Calculated properties

formula & symmetry & system & functional & remark & result & measured \\
\hline
RbHTeO3 & Pc & - & G0W0@r2SCAN & - & minimum direct band gap Eg (G0W0 on r2SCAN) 5.48 eV; direct QP gap minus fundamental QP gap (G_0W_0 from r2SCAN) 0.00 eV & - \\
rhombohedral pyrochlore La3Zn2Sb3O14 & - & - & r2SCAN meta-GGA & - & electron band mass 0.39 m₀ & - \\
InGa5B2O12 & P21/m, #11 & - & r2SCAN meta-GGA & - & energy separation between the highest and second-highest valence bands at the VBM k-point 0.03 eV; minimum interband spacing to the next-higher band over near-edge electron states 1.95 eV; smallest energy separation to the next band among states near the valence band maximum 0.02 eV; abs(Ec↑ − Ec↓) 0.00 eV; splitting between the spin-up and spin-down valence band maxima 0.00 eV & - \\
LiNdHoIn & F-43m & - & r2SCAN meta-GGA & 4f moments left out; the magnetic order is undecided & maximum on-site magnetic moment 0.08 μB; saturation magnetization 0.03 T; magnitude of the spin polarization at the Fermi level 4 %; ferromagnetic stabilization energy relative to the lowest competing magnetic order 0.0 meV per magnetic atom & - \\
TiFeOsSi (titanium iron osmium silicide) & P4/nmm, #129 & temperature: 300 & Boltzmann equation in PET-OMat, on a structure that the potential relaxed and DFT didn't & - & off-diagonal share of the lattice thermal conductivity at 300 K in an MLIP-based BTE calculation 1 %; Γ_4ph/Γ_total of heat-carrying modes (300 K, BTE, ML potential) 4 %; MFP below which phonons contribute 50% of κ_lat at 300 K (ML potential, BTE) 24.2 nm & - \\
ordered Cu2Se0.5S0.5 & C2221, #20 & - & r2SCAN meta-GGA & - & crystal density 6.53 g/cm³; energy above the convex hull of competing phases 47 meV atom⁻¹; cohesive energy of the solid 3.65 eV per atom & - \\
BaSrBiTaO6 & R3, #146 & - & r2SCAN meta-GGA & - & electron band mass 0.77 m₀ & - \\
CaBeB (calcium beryllium boride) & P-6m2, #187 & - & r2SCAN+rVV10 & - & magnetization M 0.0 μB per atom & - \\
RbB2F7 & P1 & - & r2SCAN, of the electrons alone, at long wavelengths & - & birefringence 0.012; refractive index 1.355 & - \\
PaO2Br & Cmcm & - & r2SCAN meta-GGA & - & magnetization M 0.0 μB per atom & - \\
Ca-Sc-Pd compound CaScPd2 & P4/mmm, #123 & - & r2SCAN meta-GGA & - & volume 20 Å³ per atom & - \\
LiMgAlH6 & P321 & - & r2SCAN meta-GGA & - & E_f -0.3 eV per atom & formation enthalpy -186.4 kJ/mol \\
Sr2SF2 & P-3m1, #164 & - & r2SCAN meta-GGA & - & crystal density 3.94 g/cm³; energy above the convex hull of competing phases 27 meV atom⁻¹; cohesive energy of the solid 5.16 eV per atom & - \\
gamma-Be2(BO3)F & - & - & r2SCAN+rVV10 & - & E_f -3.0 eV per atom & - \\
PbGeS3 & Pnma & - & r2SCAN meta-GGA & - & crystal density 5.65 g/cm³; energy above the convex hull of competing phases 146 meV atom⁻¹; cohesive energy of the solid 3.51 eV per atom & PbGeS3 (monoclinic, P21/c): density 5.05 g/cm³ \\
Sc2Ni2Sn & Immm & - & r2SCAN meta-GGA & - & phonon-limited resistivity at 300 K along the most conductive direction (r2SCAN) 24.54 micro-ohm cm; ρ_max/ρ_min over crystal directions in r2SCAN 3.82; phonon-limited resistivity at 77 K from the Ziman formula (r2SCAN) 5.82 micro-ohm cm; phonon-limited temperature coefficient of resistivity α (r2SCAN, 300 K) 0.358 % per K; Drude mean free time of electrons at 300 K from the r2SCAN functional 9.7 fs; ħω_p (r²SCAN) 3.83 eV & - \\